Computed values

| Crystal | Space group | Case | Functional | Remark | Result |
|---|---|---|---|---|---|
| LaIr3Ge2 | P6/mmm | r2SCAN structure | HSE06 hybrid DFT | - | ballistic conductance per unit area across the (0001) plane 0.661 ×10¹⁵ S/m²; ballistic conductance per unit area across the (10-10) plane 0.238 ×10¹⁵ S/m²; ballistic conductance per unit area across the (11-20) plane 0.238 ×10¹⁵ S/m²; ballistic conductance per unit area across the (10-11) plane 0.558 ×10¹⁵ S/m² |
| hexagonal Ta2V3Si | P63/mmc, No. 194 | relaxed using the r2SCAN functional | DFT (PBEsol) | - | ballistic conductance per unit area across the (0001) plane 0.710 ×10¹⁵ S/m²; ballistic conductance per unit area across the (10-10) plane 0.556 ×10¹⁵ S/m²; ballistic conductance per unit area across the (11-20) plane 0.570 ×10¹⁵ S/m²; ballistic conductance per unit area across the (10-11) plane 0.617 ×10¹⁵ S/m² |
| cubic triplatinum tetroxide | Pm-3n, No. 223 | relaxed using the r2SCAN functional | r²SCAN + spin-orbit coupling | - | ballistic conductance per unit area across the (001) plane 0.375 ×10¹⁵ S/m²; ballistic conductance per unit area across the (110) plane 0.418 ×10¹⁵ S/m²; ballistic conductance per unit area across the (111) plane 0.443 ×10¹⁵ S/m² |
| Ca5Cu2Cd | I4/mcm | r2SCAN structure | HSE06 hybrid DFT | - | ballistic conductance per unit area across the (001) plane 0.327 ×10¹⁵ S/m²; ballistic conductance per unit area across the (100) plane 0.389 ×10¹⁵ S/m²; ballistic conductance per unit area across the (110) plane 0.386 ×10¹⁵ S/m²; ballistic conductance per unit area across the (101) plane 0.375 ×10¹⁵ S/m²; ballistic conductance per unit area across the (111) plane 0.384 ×10¹⁵ S/m² |
| orthorhombic TiSnSb | Fddd, No. 70 | crystal structure from r²SCAN, cell edges a, b, c in order of increasing length | r²SCAN + spin-orbit coupling | - | ballistic conductance per unit area across the (001) plane 0.273 ×10¹⁵ S/m²; ballistic conductance per unit area across the (100) plane 0.352 ×10¹⁵ S/m²; ballistic conductance per unit area across the (010) plane 0.366 ×10¹⁵ S/m²; ballistic conductance per unit area across the (110) plane 0.364 ×10¹⁵ S/m²; ballistic conductance per unit area across the (101) plane 0.350 ×10¹⁵ S/m²; ballistic conductance per unit area across the (011) plane 0.356 ×10¹⁵ S/m² |
| hexagonal CaNi2Zn3 | P6/mmm, No. 191 | relaxed using the r2SCAN functional | r2SCAN meta-GGA | - | ballistic conductance per unit area across the (0001) plane 0.725 ×10¹⁵ S/m²; ballistic conductance per unit area across the (10-10) plane 0.480 ×10¹⁵ S/m²; ballistic conductance per unit area across the (11-20) plane 0.472 ×10¹⁵ S/m²; ballistic conductance per unit area across the (10-11) plane 0.732 ×10¹⁵ S/m² |
| Mg2Ir5SiB2 | P4/mbm | r2SCAN structure | r2SCAN meta-GGA | - | ballistic conductance per unit area across the (001) plane 0.371 ×10¹⁵ S/m²; ballistic conductance per unit area across the (100) plane 0.224 ×10¹⁵ S/m²; ballistic conductance per unit area across the (110) plane 0.216 ×10¹⁵ S/m²; ballistic conductance per unit area across the (101) plane 0.362 ×10¹⁵ S/m²; ballistic conductance per unit area across the (111) plane 0.355 ×10¹⁵ S/m² |
| LaMgSi2 | I41/amd | r2SCAN structure | DFT (PBEsol) | - | ballistic conductance per unit area across the (001) plane 0.141 ×10¹⁵ S/m²; ballistic conductance per unit area across the (100) plane 0.252 ×10¹⁵ S/m²; ballistic conductance per unit area across the (110) plane 0.250 ×10¹⁵ S/m²; ballistic conductance per unit area across the (101) plane 0.253 ×10¹⁵ S/m²; ballistic conductance per unit area across the (111) plane 0.250 ×10¹⁵ S/m² |
| tetragonal Y5Ni2Bi | I4/mcm, No. 140 | relaxed using the r2SCAN functional | HSE06 hybrid DFT | - | ballistic conductance per unit area across the (001) plane 0.217 ×10¹⁵ S/m²; ballistic conductance per unit area across the (100) plane 0.235 ×10¹⁵ S/m²; ballistic conductance per unit area across the (110) plane 0.222 ×10¹⁵ S/m²; ballistic conductance per unit area across the (101) plane 0.238 ×10¹⁵ S/m²; ballistic conductance per unit area across the (111) plane 0.229 ×10¹⁵ S/m² |
| orthorhombic Na3Cu4S4 | Pbam, No. 55 | r2SCAN-optimized geometry with lattice parameters c < a < b | r2SCAN meta-GGA | - | ballistic conductance per unit area across the (111) plane 0.307 ×10¹⁵ S/m² |
| YNiAl4 | Cmcm | r2SCAN structure, axes a < c < b | r2SCAN meta-GGA | - | ballistic conductance per unit area across the (111) plane 0.523 ×10¹⁵ S/m² |
| CsCl-type PdAl | - | - | r2SCAN meta-GGA | not checked against measurements | ballistic conductance per unit area across the (001) plane 0.905 ×10¹⁵ S/m²; ballistic conductance per unit area across the (110) plane 0.921 ×10¹⁵ S/m²; ballistic conductance per unit area across the (111) plane 0.955 ×10¹⁵ S/m²; ⟨G/A⟩ in the ballistic limit, averaged over all plane normals 0.924 ×10¹⁵ S/m² |
| Ba2Mg17 | R-3m | r2SCAN structure | DFT (PBEsol) | - | ballistic conductance per unit area across the (0001) plane 0.377 ×10¹⁵ S/m²; ballistic conductance per unit area across the (10-10) plane 0.332 ×10¹⁵ S/m²; ballistic conductance per unit area across the (11-20) plane 0.330 ×10¹⁵ S/m²; ballistic conductance per unit area across the (10-11) plane 0.342 ×10¹⁵ S/m² |
| hexagonal NbAu2 | P6/mmm, No. 191 | - | DFT (PBEsol) | not checked against measurements; the lattice has imaginary phonons at 295 K in one or more functionals | ballistic conductance per unit area across the (0001) plane 0.641 ×10¹⁵ S/m²; ballistic conductance per unit area across the (10-10) plane 0.275 ×10¹⁵ S/m²; ballistic conductance per unit area across the (11-20) plane 0.281 ×10¹⁵ S/m²; ballistic conductance per unit area across the (10-11) plane 0.583 ×10¹⁵ S/m²; ⟨G/A⟩ in the ballistic limit, averaged over all plane normals 0.455 ×10¹⁵ S/m² |
| orthorhombic elemental gallium | Cmcm, No. 63 | - | RPBE | not checked against measurements; the lattice has imaginary phonons at 295 K in one or more functionals | ballistic conductance per unit area across the (111) plane 1.08 ×10¹⁵ S/m²; ⟨G/A⟩ in the ballistic limit, averaged over all plane normals 1.06 ×10¹⁵ S/m² |
| MgCd | Pmma | r2SCAN structure, axes b < a < c | LAK | - | ballistic conductance per unit area across the (001) plane 0.512 ×10¹⁵ S/m²; ballistic conductance per unit area across the (100) plane 0.531 ×10¹⁵ S/m²; ballistic conductance per unit area across the (010) plane 0.602 ×10¹⁵ S/m²; ballistic conductance per unit area across the (110) plane 0.600 ×10¹⁵ S/m²; ballistic conductance per unit area across the (101) plane 0.526 ×10¹⁵ S/m²; ballistic conductance per unit area across the (011) plane 0.571 ×10¹⁵ S/m² |
| hexagonal molybdenum monophosphide | - | - | LAK | not checked against measurements | ballistic conductance per unit area across the (0001) plane 0.726 ×10¹⁵ S/m²; ballistic conductance per unit area across the (10-10) plane 0.580 ×10¹⁵ S/m²; ballistic conductance per unit area across the (11-20) plane 0.585 ×10¹⁵ S/m²; ballistic conductance per unit area across the (10-11) plane 0.670 ×10¹⁵ S/m²; ⟨G/A⟩ in the ballistic limit, averaged over all plane normals 0.644 ×10¹⁵ S/m² |
| WC-type niobium(III) nitride | - | relaxed using the r2SCAN functional | r²SCAN + spin-orbit coupling | - | ballistic conductance per unit area across the (0001) plane 0.0650 ×10¹⁵ S/m²; ballistic conductance per unit area across the (10-10) plane 0.0845 ×10¹⁵ S/m²; ballistic conductance per unit area across the (11-20) plane 0.0846 ×10¹⁵ S/m²; ballistic conductance per unit area across the (10-11) plane 0.0792 ×10¹⁵ S/m² |
| SrPtIn | Pnma | r2SCAN structure, axes b < a < c | LAK | - | ballistic conductance per unit area across the (111) plane 0.454 ×10¹⁵ S/m² |
| orthorhombic ScOsB2 | Pnma, No. 62 | geometry optimized at the r²SCAN level, axis convention b < a < c | LAK | - | ballistic conductance per unit area across the (001) plane 0.228 ×10¹⁵ S/m²; ballistic conductance per unit area across the (100) plane 0.250 ×10¹⁵ S/m²; ballistic conductance per unit area across the (010) plane 0.230 ×10¹⁵ S/m²; ballistic conductance per unit area across the (110) plane 0.246 ×10¹⁵ S/m²; ballistic conductance per unit area across the (101) plane 0.235 ×10¹⁵ S/m²; ballistic conductance per unit area across the (011) plane 0.225 ×10¹⁵ S/m² |
| ε1-tricopper germanide | - | axes labelled so that a is shorter than b | HSE06 hybrid DFT | not checked against measurements | ballistic conductance per unit area across the (111) plane 0.795 ×10¹⁵ S/m²; ⟨G/A⟩ in the ballistic limit, averaged over all plane normals 0.788 ×10¹⁵ S/m² |
| YRh2Si2 | I4/mmm | - | DFT (PBEsol) | not checked against measurements | ballistic conductance per unit area across the (001) plane 0.604 ×10¹⁵ S/m²; ballistic conductance per unit area across the (100) plane 0.431 ×10¹⁵ S/m²; ballistic conductance per unit area across the (110) plane 0.420 ×10¹⁵ S/m²; ballistic conductance per unit area across the (101) plane 0.458 ×10¹⁵ S/m²; ballistic conductance per unit area across the (111) plane 0.445 ×10¹⁵ S/m²; ⟨G/A⟩ in the ballistic limit, averaged over all plane normals 0.492 ×10¹⁵ S/m² |
| orthorhombic rhodium monosilicide | Pnma, No. 62 | - | RPBE | not checked against measurements | ballistic conductance per unit area across the (001) plane 0.228 ×10¹⁵ S/m²; ballistic conductance per unit area across the (100) plane 0.115 ×10¹⁵ S/m²; ballistic conductance per unit area across the (010) plane 0.363 ×10¹⁵ S/m²; ballistic conductance per unit area across the (110) plane 0.321 ×10¹⁵ S/m²; ballistic conductance per unit area across the (101) plane 0.173 ×10¹⁵ S/m²; ballistic conductance per unit area across the (011) plane 0.345 ×10¹⁵ S/m² |
| orthorhombic divanadium phosphide | Pnma, No. 62 | geometry optimized at the r²SCAN level, axis convention b < a < c | HSE06 hybrid DFT | - | ballistic conductance per unit area across the (111) plane 0.572 ×10¹⁵ S/m² |
| YNiGa4 | Cmcm | r2SCAN structure, axes a < c < b | DFT (PBEsol) | - | ballistic conductance per unit area across the (001) plane 0.518 ×10¹⁵ S/m²; ballistic conductance per unit area across the (100) plane 0.535 ×10¹⁵ S/m²; ballistic conductance per unit area across the (010) plane 0.371 ×10¹⁵ S/m²; ballistic conductance per unit area across the (110) plane 0.524 ×10¹⁵ S/m²; ballistic conductance per unit area across the (101) plane 0.523 ×10¹⁵ S/m²; ballistic conductance per unit area across the (011) plane 0.492 ×10¹⁵ S/m² |
| tetragonal ScAu4 | I4/m, No. 87 | relaxed using the r2SCAN functional | r2SCAN meta-GGA | - | ballistic conductance per unit area across the (001) plane 0.420 ×10¹⁵ S/m²; ballistic conductance per unit area across the (100) plane 0.437 ×10¹⁵ S/m²; ballistic conductance per unit area across the (110) plane 0.446 ×10¹⁵ S/m²; ballistic conductance per unit area across the (101) plane 0.449 ×10¹⁵ S/m²; ballistic conductance per unit area across the (111) plane 0.458 ×10¹⁵ S/m² |
| tetragonal Nb5Ge3 | I4/mcm, No. 140 | relaxed using the r2SCAN functional | r2SCAN meta-GGA | - | ballistic conductance per unit area across the (001) plane 0.285 ×10¹⁵ S/m²; ballistic conductance per unit area across the (100) plane 0.345 ×10¹⁵ S/m²; ballistic conductance per unit area across the (110) plane 0.359 ×10¹⁵ S/m²; ballistic conductance per unit area across the (101) plane 0.315 ×10¹⁵ S/m²; ballistic conductance per unit area across the (111) plane 0.328 ×10¹⁵ S/m² |
| La2IrIn8 | P4/mmm | r2SCAN structure | r²SCAN + spin-orbit coupling | - | ballistic conductance per unit area across the (001) plane 0.249 ×10¹⁵ S/m²; ballistic conductance per unit area across the (100) plane 0.442 ×10¹⁵ S/m²; ballistic conductance per unit area across the (110) plane 0.465 ×10¹⁵ S/m²; ballistic conductance per unit area across the (101) plane 0.430 ×10¹⁵ S/m²; ballistic conductance per unit area across the (111) plane 0.453 ×10¹⁵ S/m² |
| orthorhombic CaAuSn | Imm2, No. 44 | crystal structure from r²SCAN, cell edges a, b, c in order of increasing length | DFT (PBEsol) | - | ballistic conductance per unit area across the (111) plane 0.300 ×10¹⁵ S/m² |
| hexagonal Bi2Ta3S6 | P63/mcm, No. 193 | relaxed using the r2SCAN functional | LAK | - | ballistic conductance per unit area across the (0001) plane 0.139 ×10¹⁵ S/m²; ballistic conductance per unit area across the (10-10) plane 0.220 ×10¹⁵ S/m²; ballistic conductance per unit area across the (11-20) plane 0.223 ×10¹⁵ S/m²; ballistic conductance per unit area across the (10-11) plane 0.226 ×10¹⁵ S/m² |
| NiAs-type PtSb | P63/mmc, No. 194 | relaxed using the r2SCAN functional | r²SCAN + spin-orbit coupling | - | ballistic conductance per unit area across the (0001) plane 0.646 ×10¹⁵ S/m²; ballistic conductance per unit area across the (10-10) plane 0.655 ×10¹⁵ S/m²; ballistic conductance per unit area across the (11-20) plane 0.665 ×10¹⁵ S/m²; ballistic conductance per unit area across the (10-11) plane 0.644 ×10¹⁵ S/m² |
| koutekite (Cu5As2) | - | r2SCAN-optimized geometry with lattice parameters c < a < b | DFT (PBEsol) | - | ballistic conductance per unit area across the (001) plane 0.544 ×10¹⁵ S/m²; ballistic conductance per unit area across the (100) plane 0.598 ×10¹⁵ S/m²; ballistic conductance per unit area across the (010) plane 0.578 ×10¹⁵ S/m²; ballistic conductance per unit area across the (110) plane 0.589 ×10¹⁵ S/m²; ballistic conductance per unit area across the (101) plane 0.570 ×10¹⁵ S/m²; ballistic conductance per unit area across the (011) plane 0.537 ×10¹⁵ S/m² |